Cu2PdCl4 (C2/m) | HSEsol | theoretical least direct gap: 1.71 eV | density: 4.31 g/cm³ | energy above competing phases: 16 meV/atom